Simulation summary

DFT (PBEsol) gives ordered KI0.75Cl0.25 (space group Pm-3m, No. 221) (remark: doubtful: the cell and its end members may not have kept one structure) a ΔH_mix relative to KCl (Fm-3m) and KI (Fm-3m) of 33.56 meV per atom.